free-standing (100) slab of polar orthorhombic (Pca21) ZrO2 with 6 cation layers, top and bottom surfaces each with 2 adsorbed HCl per 26 Å² cell, polar direction c by HSE06 on r2SCAN+rVV10 geometries (remark: not checked against measurements; sensitive to the arrangement of H; the k-mesh can miss a band edge) => electron affinity (from the bulk band edge, mean of both faces) 4.10 eV
slab model of the monoclinic HfO2 (100) surface (P21/c, free-standing, 6 cation layers), biaxial strain ε = +1.5%, bare surfaces by r2SCAN+rVV10 (remark: not checked against measurements; the k-mesh can miss a band edge) => electron affinity (from the bulk band edge, mean of both faces) 3.48 eV
free-standing (010) slab of polar orthorhombic (Pca21) Hf0.5Zr0.5O2 with 8 cation layers, polar axis c, Hf and Zr in alternate planes, in-plane lattice relaxed, with areas as cut, bare by HSE06 on r2SCAN+rVV10 geometries (remark: not checked against measurements; the k-mesh can miss a band edge) => electron affinity (from the bulk band edge, mean of both faces) 2.78 eV
free-standing (0001) film of 4 cation layers cut from hexagonal (P-3m1) La2O3, clean slab, indexed to a 3.9 × 3.9 × 6.1 Å bulk cell by HSE06 on r2SCAN+rVV10 geometries (remark: not checked against measurements; the k-mesh can miss a band edge) => electron affinity (from the bulk band edge, mean of both faces) 0.91 eV
unsupported ultrathin film of rutile-phase SnO2 (P42/mnm) consisting of 6 cation planes parallel to (101), after in-plane lattice relaxation, areas referred to the as-cut slab, bare surfaces by one-shot HSE06 on r2SCAN+rVV10 orbitals and geometries (remark: not checked against measurements; a one-shot gap may be too wide; the k-mesh can miss a band edge) => electron affinity (from the bulk band edge, mean of both faces) 5.82 eV
freestanding (001)-oriented brookite (Pbca) TiO2 film 6 cation layers thick, +2% biaxially strained bare slab, indexed to a 9.2 × 5.4 × 5.1 Å cell by one-shot HSE06 on r2SCAN+rVV10 orbitals and geometries (remark: not checked against measurements; one-shot gaps come out too wide in this compound; the k-mesh can miss a band edge) => electron affinity (from the bulk band edge, mean of both faces) 3.84 eV
3-cation-layer CeO2(110) slab (fluorite, Fm-3m) in vacuum, clean surface by one-shot HSE06 on r2SCAN+rVV10 orbitals and geometries (remark: not checked against measurements; one-shot gaps come out too wide in this compound; the k-mesh can miss a band edge) => electron affinity (from the bulk band edge, mean of both faces) 1.39 eV
free-standing (110) film of 11 cation layers cut from zinc blende (F-43m) GaN, clean slab, indexed to a 4.5 × 4.5 × 4.5 Å bulk cell by r2SCAN+rVV10 (remark: not checked against measurements; the k-mesh can miss a band edge) => electron affinity (from the bulk band edge, mean of both faces) 4.04 eV
theta-Al2O3 (010) slab model (space group C2/m, 10 cation layers, no substrate), clean slab, indexed to a 11.8 × 2.9 × 5.6 Å bulk cell by one-shot HSE06 on r2SCAN+rVV10 orbitals and geometries (remark: not checked against measurements; the k-mesh can miss a band edge) => electron affinity (from the bulk band edge, mean of both faces) 1.83 eV
(210) slab in vacuum with 16 cation layers cleaved from bulk rock-salt MgO (space group Fm-3m), (2×1) surface cell of 39 Å², 2 HF adsorbed per side by r2SCAN+rVV10 (remark: not checked against measurements; sensitive to the arrangement of H; the k-mesh can miss a band edge) => electron affinity (from the bulk band edge, mean of both faces) 0.64 eV